Compound	Space group	Case	Functional	Result
Pd3CuGa2 (110) surface	P4/mmm	4.4 Å thin film	DFT (PBEsol)	DOS near EF (about ±0.2 eV) 0.433 states/eV per atom
WFe2Al	P4/mmm	(110) surface, 16.1 Å film	DFT (PBEsol)	DOS near EF (about ±0.2 eV) 0.722 states/eV per atom
Y6SbTe3S2	C2/m	(010) surface, 18.5 Å film	vdW-DF3-opt2	DOS near EF (about ±0.2 eV) 0.567 states/eV per atom
Sr2Cu (100) surface	I4/mmm	9.5 Å thin film	rev-vdW-DF2	DOS near EF (about ±0.2 eV) 0.950 states/eV per atom
Fe4Pt2Pd3	C2/m	-	DFT (PBEsol)	DOS near EF (about ±0.2 eV) 0.734 states/eV per atom; spin polarization near EF -54.27 %; polycrystalline shear modulus in the Voigt-Reuss-Hill approximation 88.20 GPa; modulus of elasticity (Hill average) 232.4 GPa; maximum site-projected spin moment 3.025 μB; VRH Poisson's ratio 0.318
Mg8ScPt6 (0001) surface	R-3	10.8 Å thin film	DFT (PBEsol)	DOS near EF (about ±0.2 eV) 0.452 states/eV per atom
HfTiAuCu (110) surface	P4mm	11.6 Å thin film	MS0	DOS near EF (about ±0.2 eV) 0.662 states/eV per atom
CaAu2In2 (100) surface	I4/mmm	8.6 Å thin film	r2SCAN+D3(BJ)-ATM	DOS near EF (about ±0.2 eV) 0.577 states/eV per atom
PtNi3Al4 (100) surface	I4/mmm	8.2 Å thin film	DFT (PBEsol)	DOS near EF (about ±0.2 eV) 0.454 states/eV per atom
Pd2Al (100) surface	Pnma	10.8 Å thin film	DFT (r2SCAN)	DOS near EF (about ±0.2 eV) 0.386 states/eV per atom
ZrRhGa (10-10) surface	P-62m	18.7 Å thin film	vdW-DF2	DOS near EF (about ±0.2 eV) 0.657 states/eV per atom
Nb2BAs	P63/mmc	(11-20) surface, 8.4 Å film	hybrid DFT (HSE06)	DOS near EF (about ±0.2 eV) 0.393 states/eV per atom
ZrCuGe (001) surface	P4/nmm	13.3 Å thin film	BEEF-vdW	DOS near EF (about ±0.2 eV) 0.557 states/eV per atom
NbMn2S6	C2/m	-	rVV10	DOS near EF (about ±0.2 eV) 0.416 states/eV per atom; spin polarization near EF -75.74 %; polycrystalline shear modulus in the Voigt-Reuss-Hill approximation 26.23 GPa; modulus of elasticity (Hill average) 65.26 GPa; maximum site-projected spin moment 2.562 μB; VRH Poisson's ratio 0.244
RuRh4Al5 (110) surface	P4/mmm	8.4 Å thin film	HSE12	DOS near EF (about ±0.2 eV) 0.255 states/eV per atom
ScTi2Ru3	P4/mmm	-	hybrid DFT (HSE06)	DOS near EF (about ±0.2 eV) 0.275 states/eV per atom
SrCaAu2Sn2	P-3m1	-	DFT (PBEsol)	DOS near EF (about ±0.2 eV) 0.314 states/eV per atom; polycrystalline shear modulus in the Voigt-Reuss-Hill approximation 34.57 GPa; modulus of elasticity (Hill average) 86.35 GPa; elastic constant C11 142.4 GPa; elastic constant C12 53.86 GPa; elastic constant C13 24.30 GPa
IrRh2Pt	R-3m	(11-20) surface, 8.1 Å film	DFT (r2SCAN)	DOS near EF (about ±0.2 eV) 1.488 states/eV per atom
WPt2Cu (110) surface	P4/mmm	5.9 Å thin film	SOGGA	DOS near EF (about ±0.2 eV) 0.582 states/eV per atom
Ta5Cr	Cmmm	(010) surface, 13.6 Å film	HISS+SOC	DOS near EF (about ±0.2 eV) 0.896 states/eV per atom
W4C3 (11-20) surface	R-3m	6.0 Å thin film	hybrid DFT (HSE06)	DOS near EF (about ±0.2 eV) 0.347 states/eV per atom
Fe2CoPt3	-	thin (010)-oriented layer, thickness ≈ 11 Å, indexed as {110} in the underlying tetragonal cell, Ru substituted for the outermost Fe	DFT (r2SCAN)	DOS near EF (about ±0.2 eV) 0.676 states/eV per atom; spin polarization near EF -46.30 %; maximum site-projected spin moment 3.381 μB
Hf2FeCu (110) surface	Fm-3m	4.5 Å thin film	DFT (PBEsol)	DOS near EF (about ±0.2 eV) 0.934 states/eV per atom; maximum site-projected spin moment 0.000 μB
Ca2Pd6Ga (001) surface	C2/m	11.7 Å thin film	r2SCAN+D3(BJ)-ATM	DOS near EF (about ±0.2 eV) 0.328 states/eV per atom
MgScS2 (11-20) surface	R-3m	9.0 Å thin film	DFT (LDA)	DOS near EF (about ±0.2 eV) 0.597 states/eV per atom
Zr2Co2Sn	P4/mbm	-	SOGGA	DOS near EF (about ±0.2 eV) 0.805 states/eV per atom
ordered MoGe0.5Si1.5 (110) surface	P4mm	4.6 Å thin film	DFT (r2SCAN)	DOS near EF (about ±0.2 eV) 0.619 states/eV per atom
Ta2VW3 (110) surface	P4/mmm	4.5 Å thin film	hybrid DFT (HSE06)	DOS near EF (about ±0.2 eV) 0.963 states/eV per atom
Pd8SnAs2 (100) surface	P-1	13.4 Å thin film	DFT (PBEsol)	DOS near EF (about ±0.2 eV) 0.429 states/eV per atom
V4InAlC2	P-6m2	(11-20) surface, 4.4 Å film	DFT (PBEsol)	DOS near EF (about ±0.2 eV) 0.471 states/eV per atom
Fe4Co3	R-3m	-	DFT (PBEsol)	DOS near EF (about ±0.2 eV) 0.645 states/eV per atom; spin polarization near EF -51.89 %; maximum site-projected spin moment 2.719 μB
Mo2GaC	R3m	-	DFT (PBEsol)	DOS near EF (about ±0.2 eV) 0.521 states/eV per atom; mean magnitude of the group velocity on the Fermi surface 4.605 10⁵ m/s